r2SCAN-D4//ωB97X-D3(BJ) run on electron-impact dissociative attachment of CHFClI gas forming CHFI and Cl⁻ (remark: not checked against measurements) finished: thermodynamic energy threshold E_thr at 0 K = -0.29 eV
ωB97M-V//ωB97X-D3(BJ) run on gas-phase ion-pair formation e⁻ + Ir(dmae) → Ir⁻ + dmae⁺ (rearranged) + e⁻, dmae: 2-dimethylaminoethoxo (remark: not checked against measurements) finished: thermodynamic energy threshold E_thr at 0 K = 6.79 eV
r2SCAN-D4//ωB97X-D3(BJ) run on electron-impact dissociative attachment of HfOF gas forming HfO and F⁻ (remark: not checked against measurements) finished: thermodynamic energy threshold E_thr at 0 K = 3.04 eV
ωB97M-V//ωB97X-D3(BJ) run on the gas-phase dissociative ionization e⁻ + guan → (CH3)2CHNCNCH(CH3)2⁺ + NMe2 + 2 e⁻, parent molecule: the neutral radical of the N,N'-diisopropyl-2-dimethylamidoguanidinato ligand (remark: not checked against measurements) finished: thermodynamic energy threshold E_thr at 0 K = 9.10 eV
r2SCAN-D4//ωB97X-D3(BJ) run on gas-phase dissociative ionization e⁻ + ZnEt(NHMe) → ZnEt + NHMe⁺ (rearranged) + 2 e⁻ (remark: not checked against measurements) finished: thermodynamic energy threshold E_thr at 0 K = 9.15 eV
PBE0-D3(BJ)//ωB97X-D3(BJ) run on gas-phase dissociative ionization e⁻ + CF3C≡CH → CF3CC⁺ (rearranged) + H + 2 e⁻, parent molecule: 3,3,3-trifluoropropyne finished: thermodynamic energy threshold E_thr at 0 K = 15.68 eV
ωB97M-V//ωB97X-D3(BJ) run on the gas-phase dissociative electron attachment e⁻ + NiPr2 → NiPr⁻ + iPr, parent molecule: diisopropylaminyl radical (remark: not checked against measurements) finished: thermodynamic energy threshold E_thr at 0 K = 2.81 eV
B2GP-PLYP-D3(BJ)//ωB97X-D3(BJ) run on the gas-phase dissociative ionization e⁻ + In(hfac) → In⁺ + hfac + 2 e⁻, hfac: hexafluoroacetylacetonato (remark: not checked against measurements) finished: thermodynamic energy threshold E_thr at 0 K = 10.23 eV